With r²SCAN, we obtain for AuCd2InS4 (space group I-42m) (remark: without LO-TO splitting) a highest optical phonon frequency at Γ of 309 1/cm. With rVV10, we obtain for HgSbP (space group Cm) (+0.8% uniaxial strain along [010]) (remark: without LO-TO splitting) a highest optical phonon frequency at Γ of 323 1/cm. Calculations on GeAsSe (space group Pnna) (-1.5% biaxial strain in the (001) plane) with r2SCAN+D3(BJ) (remark: without LO-TO splitting) yield a highest optical phonon frequency at Γ of 331 1/cm. Calculations on Fe3PbGe2 (space group P-6m2, #187) (on the lattice of Fe3Sn2Pb) with MACE-MPA-0 (machine-learned potential) (remark: without LO-TO splitting) yield a highest optical phonon frequency at Γ of 187 1/cm. Calculations on full-Heusler TiFe2Sn (+3.6% shear strain between [001] and [110]) with GGA-PBEsol (remark: without LO-TO splitting) yield a highest optical phonon frequency at Γ of 279 1/cm. Calculations on BaB2HfO6 (space group R-3, #148) (-1% uniaxial strain along [11-20]) with GGA-PBEsol (remark: without LO-TO splitting) yield a highest optical phonon frequency at Γ of 1255 1/cm. With GGA-PBEsol, we obtain for Sr2Zn3Al4Si (space group P-4m2, #115) (remark: without LO-TO splitting) a highest optical phonon frequency at Γ of 334 1/cm. Calculations on MgHg3S2Te2 (space group Pm, #6) (-0.8% biaxial strain in the (001) plane) with GGA-PBEsol (remark: without LO-TO splitting) yield a highest optical phonon frequency at Γ of 343 1/cm.